Calculated properties

Electrons in RhAsS₄ (space group C2/m) was studied in r2SCAN+SOC (remark: The undoped crystal's own electrons and holes change the coefficient by 10 μV/K or more up to 10¹⁹ per cm³ at 900 K, and the second set's often at heavier doping and lower temperature too. Those values hang on the gap, and on giving electrons and holes the same relaxation time. r2SCAN usually makes a gap too narrow. HSE06 gives these bands a gap of 1.41 eV), where its Seebeck coefficient at 300 K (doping 1e+18 per cm³) equals -454 μV/K, its Seebeck coefficient at 300 K (doping 1e+19 per cm³) equals -260 μV/K, its Seebeck coefficient at 300 K (doping 1e+20 per cm³) equals -104 μV/K and its Seebeck coefficient at 300 K (doping 1e+21 per cm³) equals -86 μV/K.
Within r2SCAN+rVV10, AlGaMnSe₄ (space group I4̄) is found to have an energy above hull of 0.0 meV/atom, a cohesive energy of 3.89 eV/atom and a density of 4.50 g/cm³.